C4H12AlF5N10 [Fdd2] was studied in r2SCAN+rVV10, where its bulk modulus B0 equals 36 GPa.
tetragonal YCo2GeSi [I4mm, #107] was studied in DFT-r2SCAN, where its Ge 4p electron count per atom (filled states) equals 3.1, its germanium 4p band centre (filled states only, Fermi level at zero) equals -3.71 eV, its Si 3p electron count per atom (filled states) equals 3.0 and its silicon 3p band centre (filled states only, Fermi level at zero) equals -3.82 eV.
Within DFT-r2SCAN, orthorhombic barium chromium nitride Ba3CrN4 [Pnma, #62] is found to have a cell volume per atom of 18.3 A^3/atom.
monoclinic Na2CoGeO4 [Pc, #7] was studied in r2SCAN+U, where its Co 3d electron count per atom (filled states) equals 7.2, its occupied Co 3d band center relative to the valence band maximum equals -2.47 eV, its Ge 4s electron count per atom (filled states) equals 0.5, its occupied Ge 4s band center relative to the valence band maximum equals -7.50 eV, its Ge 4p electron count per atom (filled states) equals 1.0 and its occupied Ge 4p band center relative to the valence band maximum equals -4.56 eV.